Calculated properties

crystal & space group & system & functional & remark & result \\
\hline
orthorhombic CuSbSnS$_{4}$ & Imma & Pb$_{Sn}$ center, 1 in 4 & LDA & - & near-Fermi-level density of states (DOS, window half-width ≈ 0.4 eV) 0.316 states/eV per atom \\
monoclinic Ni$_{10}$TiTa & C2/m & - & r²SCAN & - & near-Fermi-level density of states (DOS, window half-width ≈ 0.4 eV) 0.984 states/eV per atom; modulus of rigidity (Hill average) 93.85 GPa; E$_{VRH}$ 247.2 GPa; mixing energy relative to TaNi$_{5}$ and TiNi$_{5}$ in the Cmmm structure -0.891 meV/atom; ν (Hill average) 0.317; longitudinal wave speed c$_{L}$ in a polycrystal 5.919 km/s \\
TiPd2In & Fm-3m & - & HISS & - & near-Fermi-level density of states (DOS, window half-width ≈ 0.4 eV) 0.557 states/eV per atom \\
WFePd6 & P4/mmm & Mn substituting for Fe, 1 in 4 & HSE & doubtful: the cells may be in different spin or electronic states, so their differences needn't come from the stated change & near-Fermi-level density of states (DOS, window half-width ≈ 0.4 eV) 0.277 states/eV per atom; degree of spin polarisation around E$_{F}$ 18.54 % \\
orthorhombic ordered Ta$_{0.6}$Nb$_{0.4}$C & Immm & - & HSE & - & near-Fermi-level density of states (DOS, window half-width ≈ 0.4 eV) 0.288 states/eV per atom \\
rhombohedral Ga$_{2}$Zn$_{2}$Pt$_{2}$Mg & R$\bar{3}$m & Al$_{Pt}$ center, 1 in 8 & optB88-vdW & - & near-Fermi-level density of states (DOS, window half-width ≈ 0.4 eV) 0.287 states/eV per atom \\
AgCu2Al & Pm & Au substituting for Ag (next to 2 Ag, 5 Al and 5 Cu), 12.5% Au & WC & - & near-Fermi-level density of states (DOS, window half-width ≈ 0.4 eV) 0.278 states/eV per atom \\
cubic ordered Ba$_{0.5}$Sr$_{0.25}$Ca$_{0.25}$ & F$\bar{4}$3m & Cd$_{Ca}$ center, 1 in 8 & HSE & - & near-Fermi-level density of states (DOS, window half-width ≈ 0.4 eV) 1.198 states/eV per atom \\
hexagonal Ti$_{3}$C$_{2}$Si & P6$_{3}$/mmc & - & GGA-PBEsol & - & near-Fermi-level density of states (DOS, window half-width ≈ 0.4 eV) 0.305 states/eV per atom \\
triclinic Sb$_{6}$S$_{2}$Se$_{2}$Te$_{5}$ & P$\bar{1}$ & neutral Se$_{Sb}$ center (next to 1 S), 30-atom cell & rVV10 & - & near-Fermi-level density of states (DOS, window half-width ≈ 0.4 eV) 0.173 states/eV per atom \\
FeB-type HfSi & Pnma & - & r²SCAN & - & near-Fermi-level density of states (DOS, window half-width ≈ 0.4 eV) 0.251 states/eV per atom \\
Ti4GeN3 & P63/mmc & Sn substituting for Ge, 16.7% Sn & GGA-PBEsol & - & near-Fermi-level density of states (DOS, window half-width ≈ 0.4 eV) 0.448 states/eV per atom \\
monoclinic Al$_{4}$N$_{2}$PSb & Cm & - & GGA-PBEsol & doubtful: the cells may differ in a second way, such as a distortion that only some of them made, so their differences needn't come from the stated change & near-Fermi-level density of states (DOS, window half-width ≈ 0.4 eV) 0.195 states/eV per atom \\
LaNi4Cu & F-43m & Cd substituting for Cu, 1 in 4 & rMS-RPBEl & - & near-Fermi-level density of states (DOS, window half-width ≈ 0.4 eV) 0.926 states/eV per atom \\
CaLaAgSi3 & Fmmm & Ga substituting for Si (site 1 of 2), 1 in 12 & r2SCAN+SOC & - & near-Fermi-level density of states (DOS, window half-width ≈ 0.4 eV) 0.338 states/eV per atom \\
A15 SnNb$_{3}$ & - & Zn$_{Sn}$ center, 1 in 8 & GGA-PBEsol & doubtful: the average over energy may be far from the value at the Fermi level itself, and can even change the other way & near-Fermi-level density of states (DOS, window half-width ≈ 0.4 eV) 1.190 states/eV per atom \\
trigonal ordered NbWSe$_{0.5}$Te$_{3.5}$ & P3m1 & - & rev-vdW-DF2 & - & near-Fermi-level density of states (DOS, window half-width ≈ 0.4 eV) 0.529 states/eV per atom \\
HfSeTe & C2/m & As substituting for Se, 1 in 12 & r2SCAN+D3(BJ)-ATM & - & near-Fermi-level density of states (DOS, window half-width ≈ 0.4 eV) 0.162 states/eV per atom \\
orthorhombic BiZrHf & Pnma & Pb$_{Bi}$ center, 1 in 8 & r2SCAN+SOC & - & near-Fermi-level density of states (DOS, window half-width ≈ 0.4 eV) 0.760 states/eV per atom \\
Ti2B3 & C2/c & Al substituting for B (site 3 of 3), 1 in 30 & r2SCAN+D3(BJ)-ATM & - & near-Fermi-level density of states (DOS, window half-width ≈ 0.4 eV) 0.304 states/eV per atom \\
D019 Co$_{3}$Mo & P6$_{3}$/mmc & Re$_{Mo}$ center, 25% Re & LDA & - & near-Fermi-level density of states (DOS, window half-width ≈ 0.4 eV) 1.004 states/eV per atom; net spin magnetic moment per cell 0.000 μB; largest local spin magnetic moment μ$_{spin}$ 0.000 μB \\
tetragonal ordered Ba$_{0.5}$Sr$_{0.5}$GaAl & P4mm & neutral V$_{Ga}$ center (site 1 of 2), 24-atom cell & LDA & - & near-Fermi-level density of states (DOS, window half-width ≈ 0.4 eV) 0.505 states/eV per atom \\
W2V2S5Te3 & P3m1 & - & r2SCAN+rVV10 & - & near-Fermi-level density of states (DOS, window half-width ≈ 0.4 eV) 0.292 states/eV per atom; degree of spin polarisation around E$_{F}$ 9.10 %; largest local spin magnetic moment μ$_{spin}$ 1.220 μB \\
hexagonal SnNi$_{2}$Sb & P$\bar{6}$m2 & neutral V$_{Ni}$ center, 32-atom cell & HSE & - & near-Fermi-level density of states (DOS, window half-width ≈ 0.4 eV) 0.377 states/eV per atom \\